With TASK, we obtain for Sc2AlGaN4 (Pm, no. 6) (2/2 superlattice) a computed VBM–CBM gap of 3.92 eV.

Calculations on CaPb2Te3 (Immm, no. 71) with LDA yield a computed VBM–CBM gap of 1.06 eV.

With HISS, we obtain for MgMnSe2 (P4/nmm, no. 129) (2/2 superlattice) (remark: not the ground state) a computed VBM–CBM gap of 1.83 eV.

With HSE06, we obtain for TaZn3 (P-6m2) a computed VBM–CBM gap of 0.00 eV.

Calculations on Ti2HfTaC2N2 (C2/m) (2 + 2 superlattice) with HSE06 yield a computed VBM–CBM gap of 0.00 eV.

With PBEsol0, we obtain for SbInO3 (R3c, no. 161) a computed VBM–CBM gap of 4.82 eV.

With LDA, we obtain for MnFe2Si (Fm-3m, no. 225) a computed VBM–CBM gap of 0.00 eV.

With r²SCAN, we obtain for BaSrSn2N4 (I-4, no. 82) (1/1 superlattice) a computed VBM–CBM gap of 1.69 eV.

Calculations on LaScAl2O6 (P4/mmm, no. 123) (1/1 superlattice) with PBEsol yield a computed VBM–CBM gap of 1.97 eV.

With mBEEF, we obtain for TiSi2-type TiGe2 a computed VBM–CBM gap of 0.00 eV. Measurements on it find a band gap of 0 eV (metallic, no gap).

With r2SCANh, we obtain for Ca2LaScCu2Se6 (Pm) (1 + 1 superlattice) a computed VBM–CBM gap of 1.36 eV.

With SCAN, we obtain for ScCu4Sn (F-43m) a computed VBM–CBM gap of 0.00 eV.